{"compound": "MgZn3Hg2Te2Se4", "space_group": "Cm", "method": "PET-OMAD-S (machine-learned potential)", "bulk modulus K [GPa]": 50}
{"compound": "HfNbSeSTe2", "space_group": "P3m1", "system": "1 + 1 superlattice", "method": "r2SCAN+rVV10", "bulk modulus K [GPa]": 33}
{"compound": "WIr2Pt2", "space_group": "P4/m", "system": "1 + 1 superlattice", "method": "PET-OMat-S (machine-learned potential)", "bulk modulus K [GPa]": 307}
{"compound": "Hf2Fe3As2", "space_group": "R3m", "method": "MACE-MPA-0+D3(BJ) (machine-learned potential)", "bulk modulus K [GPa]": 199}
{"compound": "MgYCuP2", "space_group": "P3m1", "method": "PBEsol", "bulk modulus K [GPa]": 82}
{"compound": "Hf6MnInBi", "space_group": "P-6", "method": "MACE-MPA-0 (machine-learned potential)", "bulk modulus K [GPa]": 109}
{"compound": "ordered HgSe0.5S0.5", "space_group": "P-4m2", "system": "1 + 1 superlattice", "method": "PBEsol", "bulk modulus K [GPa]": 55}
{"compound": "Hf2ZrTaW4Si4", "space_group": "Aem2", "system": "2 + 2 superlattice", "method": "PET-OMat-S (machine-learned potential)", "bulk modulus K [GPa]": 203}
{"compound": "YGaSiGe", "space_group": "P4/mmm", "system": "1 + 1 superlattice", "method": "SevenNet-0 (machine-learned potential)", "bulk modulus K [GPa]": 59}
{"compound": "Cs3RbK2BiAs", "space_group": "P3m1", "system": "1 + 1 superlattice", "method": "PET-OMAD-S (machine-learned potential)", "bulk modulus K [GPa]": 11}
{"compound": "ordered ScIr2Sn0.5Ge0.5", "space_group": "P4/nmm", "system": "2 + 2 superlattice", "method": "PBEsol", "bulk modulus K [GPa]": 210}
{"compound": "ordered InSe0.5S0.5", "space_group": "P4/mmm", "system": "1 + 1 superlattice", "method": "PBEsol", "bulk modulus K [GPa]": 62}